Simulation summary

scheelite-type CaMoO4, substitutional K on the Ca site (KCa), 1-in-4 replacement by LDA => net spin moment of the cell 0.919 μB, largest spin moment on one atom 0.089 μB
Hg3Te4Zn (space group R3m), substitutional vanadium on the Zn site, 1-in-4 replacement by r2SCAN+rVV10 => net spin moment of the cell 2.926 μB, largest spin moment on one atom 2.619 μB
chalcopyrite As2CdGe (space group I-42d), substitutional Re on the Ge site (ReGe), 1-in-8 replacement by MS0 (remark: doubtful) => net spin moment of the cell 0.107 μB, largest spin moment on one atom 0.054 μB
Ca2CoTeO6 (space group P21/c), In substituting for Ca, 1 in 8 by r2SCAN+rVV10 => net spin moment of the cell 11.07 μB, largest spin moment on one atom 2.559 μB
CsTe5TiU (space group Pmma), neutral Te vacancy defect (VTe) (4-fold site), 32-site supercell by HSE06 => net spin moment of the cell 9.995 μB, largest spin moment on one atom 2.232 μB
anti-B-sesquioxide-type Mg3N2 (space group C2/m), neutral Mg vacancy defect (VMg) (site 4 of 5), 45-site supercell by LDA (remark: doubtful: the moment doesn't fit the electron count, so bands are partly filled on this k-mesh) => net spin moment of the cell 1.875 μB, largest spin moment on one atom 0.239 μB
NaAu3TiTe4 (space group P-43m), neutral Ti vacancy, 36-atom cell by optB88-vdW (remark: doubtful) => net spin moment of the cell 0.001 μB
Al4As3Ga2Sb3 (space group P3m1), neutral Ga-on-As antisite defect (GaAs) (next to 1 Al and 3 Ga), 48-site supercell by PBEsol (remark: doubtful: the moment doesn't fit the electron count, so bands are partly filled on this k-mesh) => net spin moment of the cell 1.556 μB, largest spin moment on one atom 0.222 μB
Sr2MgTeO6 (space group C2/m), Cl substituting for O (5-fold site), 1 in 24 by r2SCAN => net spin moment of the cell 1 μB, largest spin moment on one atom 0.148 μB
zircon O4ScV, substitutional Ta on the Sc site (Ta_Sc), 1-in-6 replacement by r2SCAN => net spin moment of the cell 1.926 μB, largest spin moment on one atom 0.609 μB
Ni3O6Pt (space group R3), neutral Pt-on-Ni antisite defect (PtNi) (site 3 of 3), 40-site supercell by LDA (remark: doubtful) => net spin moment of the cell 0.216 μB, largest spin moment on one atom 1.201 μB
CdNa2O4Pb (space group P2/m), neutral Na vacancy defect (VNa) (site 1 of 2), 32-site supercell by r2SCAN => net spin moment of the cell 1 μB, largest spin moment on one atom 0.145 μB